Computed values

compound, system, method, remark, result
amorphous indium gallium oxide with an atomic In:Ga ratio of 3:1, "Ga atom (bonded to 4 O at 1.79 to 1.89 Å), defect-free quenched configuration #3", DFT-r2SCAN, such values missed their lab check; a learned potential made the glass, NQCC C_Q for Ga-71 19.5 MHz; quadrupole asymmetry parameter η 0.88
low-density amorphous InGaZnO4 (4.75 g/cm³), "Ga atom (bonded to 4 O; 3.48 Å from the defect) at interstitial H (charge +1; as a hydroxyl; nearest metals Zn at 2.4 Å, Ga at 2.5 Å, Zn at 2.7 Å, Zn at 3.3 Å and Zn at 3.3 Å)", DFT-r2SCAN, such values missed their lab check; a learned potential made the glass; includes a lasting rearrangement of the glass, NQCC C_Q for Ga-71 -22.9 MHz; quadrupole asymmetry parameter η 0.68
"amorphous multicomponent oxide with In, Ga and Zn cations in a mole ratio of 1:3:2", "Ga atom (bonded to 4 O; 2.83 Å from the defect) at an O vacancy (charge +2; the missing O was bonded to 3 Ga; nearest metals Ga at 2.3 Å, Ga at 2.6 Å, Ga at 2.8 Å, Ga at 2.8 Å and Zn at 2.9 Å)", DFT-r2SCAN, such values missed their lab check; a learned potential made the glass, NQCC C_Q for Ga-71 25.8 MHz; quadrupole asymmetry parameter η 0.56
amorphous In-Ga oxide (In:Ga = 1:1), "Ga atom (bonded to 4 O; 3.24 Å from the defect) at interstitial H (charge -1; as H on metal; nearest metals Ga at 1.6 Å, Ga at 2.5 Å, Ga at 2.5 Å, In at 2.9 Å and Ga at 3.2 Å)", DFT-r2SCAN, "such values missed their lab check; a learned potential made the glass; usually not the lowest form at this charge; the sign means little, as η is near 1", NQCC C_Q for Ga-71 31.0 MHz; quadrupole asymmetry parameter η 0.90
amorphous In-Ga-Zn oxide (In:Ga:Zn = 4:2:3), "Ga atom (bonded to 5 O; to 4 O without the defect; 3.45 Å from the defect) at an O vacancy holding one H (charge +1; as H on metal; the missing O was bonded to 2 In and 1 Zn; nearest metals In at 2.0 Å, Zn at 2.1 Å, In at 2.1 Å, Ga at 3.5 Å and In at 3.5 Å)", DFT-r2SCAN, "such values missed their lab check; a learned potential made the glass; the sign means little, as η is near 1", NQCC C_Q for Ga-71 17.5 MHz; quadrupole asymmetry parameter η 0.91
"amorphous multicomponent oxide with In, Ga and Zn cations in a mole ratio of 4:1:1", "Ga atom (with a share of the trapped electrons; neighbours O at 1.91, 1.91 and 1.92 Å; nearest metal Zn at 2.44 Å; 2.84 Å from the defect) at interstitial H (charge -1; as a hydroxyl; nearest metals Zn at 2.3 Å, Ga at 2.5 Å, In at 2.5 Å, Zn at 2.7 Å and Ga at 2.8 Å)", DFT-r2SCAN, "such values missed their lab check; a learned potential made the glass; it may ionize in a larger cell; metals trap two of the electrons, and in HSE06 such forms are almost never as stable as charge +1; the sign means little, as η is near 1", NQCC C_Q for Ga-71 21.2 MHz; quadrupole asymmetry parameter η 0.96
"amorphous multicomponent oxide with In, Ga and Zn cations in a mole ratio of 5:1:6", "Ga atom (bonded to 4 O at 1.82 to 1.88 Å), defect-free quenched configuration #4", LAK on r2SCAN geometries, such values missed their lab check; a learned potential made the glass, NQCC C_Q for Ga-71 25.5 MHz
amorphous gallium zinc oxide with an atomic Ga:Zn ratio of 5:1, "Ga atom (bonded to 4 O at 1.81 to 1.89 Å), defect-free quenched configuration #2", LAK on r2SCAN geometries, such values missed their lab check; a learned potential made the glass, NQCC C_Q for Ga-71 30.4 MHz
"amorphous multicomponent oxide with In, Ga and Zn cations in a mole ratio of 1:2:1", "Ga atom (bonded to 5 O; to 6 O without the defect; 3.79 Å from the defect) at interstitial H (charge -1; as a hydroxyl; nearest metals Ga at 2.5 Å, Ga at 2.6 Å, Ga at 2.6 Å, Ga at 2.6 Å and In at 2.6 Å)", DFT-r2SCAN, "such values missed their lab check; a learned potential made the glass; metals trap two of the electrons, and in HSE06 such forms are almost never as stable as charge +1", NQCC C_Q for Ga-71 16.4 MHz; quadrupole asymmetry parameter η 0.65
"amorphous multicomponent oxide with In, Ga and Zn cations in a mole ratio of 3:1:2", "Ga atom (bonded to 4 O; 3.13 Å from the defect) at an O vacancy holding one H (charge +1; as H on metal; the missing O was bonded to 2 In and 2 Zn; nearest metals Zn at 1.8 Å, In at 2.1 Å, In at 2.5 Å, Zn at 2.6 Å and In at 3.1 Å)", DFT-r2SCAN, "such values missed their lab check; a learned potential made the glass; the sign means little, as η is near 1", NQCC C_Q for Ga-71 15.1 MHz; quadrupole asymmetry parameter η 0.92
"amorphous multicomponent oxide with In, Ga and Zn cations in a mole ratio of 1:3:6", "Ga atom (bonded to 4 O at 1.84 to 1.93 Å), defect-free quenched configuration #3", LAK on r2SCAN geometries, such values missed their lab check; a learned potential made the glass, NQCC C_Q for Ga-71 18.2 MHz
"amorphous multicomponent oxide with In, Ga and Zn cations in a mole ratio of 1:1:2", "Ga atom (bonded to 4 O; 2.82 Å from the defect) at interstitial H (charge -1; as H on metal; nearest metals Zn at 1.6 Å, Zn at 1.9 Å, Zn at 2.6 Å, Ga at 2.8 Å and Zn at 3.2 Å)", HSE06 on r2SCAN geometries, such values missed their lab check; a learned potential made the glass; usually not the lowest form at this charge, NQCC C_Q for Ga-71 17.6 MHz